1. hydroxylated (101) face of α-cristobalite SiO2 with 4.9 OH nm⁻² present as single silanols, band of the antisymmetric Hf-Cl stretch of Cl bonded to Hf (mixed with the skeletal bend at Hf bonded to two Cl and three O; 2 modes per cell) at the reacting site after the step O-HfCl3* + iPrOH → O-HfCl2(OiPr)* + HCl (earlier: HfCl4 binds at O-H and loses Cl as HCl), in-plane cell area of 1.6 nm²: DFT (PBEsol) (remark: such values missed their lab check in r2SCAN+rVV10; another conformer than in r2SCAN+rVV10; the product may have lower forms; less sure, as it couples to atoms that were held) intensity-weighted mean harmonic frequency 327 cm⁻¹
2. deprotonation of [Bi(C2H5NO2)(OH)(H2O)3]²⁺ in water to give [Bi(C2H4NO2)(OH)(H2O)3]⁺ and H⁺, ligand, in any protonation state: glycinate: PBE0-D3(BJ)/SMD//B3LYP-D4 with no outer waters and a literature proton hydration energy (remark: the same calculation in ωB97M-V/SMD missed its lab check; the method's mean absolute error on like measurements is 4.1 log units) −log K_a at 25 °C 1.2
3. gaseous Rh(hfac), name: (hexafluoroacetylacetonato)rhodium: binary-encounter-Bethe (BEB) theory on G0W0 levels//ωB97X-D3(BJ) (remark: not checked against measurements; a ground state's spin is unsure) total electron-impact ionization cross section Q_ion(10 eV) 0.208 Å², total electron-impact ionization cross section Q_ion(12 eV) 1.06 Å², total electron-impact ionization cross section Q_ion(15 eV) 2.67 Å², total electron-impact ionization cross section Q_ion(20 eV) 6.58 Å², total electron-impact ionization cross section Q_ion(30 eV) 13.8 Å², total electron-impact ionization cross section Q_ion(50 eV) 21.3 Å²
4. gaseous CHBr2, name: dibromomethyl radical: binary-encounter-Bethe (BEB) theory on G0W0 levels//ωB97X-D3(BJ) (remark: not checked against measurements) total electron-impact ionization cross section Q_ion(10 eV) 0.149 Å², total electron-impact ionization cross section Q_ion(12 eV) 0.666 Å², total electron-impact ionization cross section Q_ion(15 eV) 2.29 Å², total electron-impact ionization cross section Q_ion(20 eV) 4.97 Å², total electron-impact ionization cross section Q_ion(30 eV) 8.33 Å², total electron-impact ionization cross section Q_ion(50 eV) 10.7 Å²
5. sinoite (disilicon dinitride oxide), nearest-neighbor B_Si–O_N pair, charge -1, spin 1/2, about C1 symmetry, nucleus: O with 2 Si at 1.62 to 1.63 Å, part of the defect, 2.8 Å from the atom with the most spin: PBEsol on HSE06 geometries (remark: this charge is never the stable one) ¹⁷O isotropic hyperfine coupling constant 0.03 MHz, electron–nuclear dipolar coupling constant T for ¹⁷O (A∥ = A_iso + 2T) -0.20 MHz, ¹⁷O quadrupolar coupling constant C_Q -4.92 MHz, ∫(ρ↑ − ρ↓) dV over the atom's Voronoi cell 0.002 electrons
6. amorphous indium gallium oxide with an atomic In:Ga ratio of 2:1, O atom (bonded to 1 In and 3 Ga; to 1 In and 2 Ga without the defect; 3.77 Å from the defect) at an O vacancy (charge +2; the missing O was bonded to 2 In and 2 Ga; nearest metals In at 1.8 Å, Ga at 2.1 Å, In at 2.2 Å, Ga at 2.6 Å and Ga at 3.4 Å): HSE06 on r2SCAN geometries (remark: such values missed their lab check; a learned potential made the glass; includes a lasting rearrangement of the glass) NQCC C_Q for ¹⁷O 2.96 MHz
7. O transport along the coincidence interface of Ir(111) with β-Si3N4(0001), 25:3 coincidence cell, rotation angle 30°, Si3N4 strained by 3.2% and 3.2%: DFT (PBEsol) (remark: the same calculation in r2SCAN missed its lab check; an idealized interface) ΔE_sub of O relative to the most stable O state there 0.00 eV
8. Ti2AlN (P63/mmc), gold interstitial migration: optB86b-vdW on r2SCAN geometries (remark: not checked against measurements) E_m in the (001) plane 0.13 eV, dissolution energy of Au at the rate-limiting saddle point (reference: bulk gold) 1.60 eV